According to a fit to the RPA's screening (on r2SCAN's bands), DyHfN$_{2}$I [P3m1] has an inverse range of the screening of 1.34 Å⁻¹.
According to a fit to the RPA's screening (on r2SCAN's bands), ZnAl$_{3}$ZrN$_{5}$ [R3m] has an inverse range of the screening of 1.40 Å⁻¹.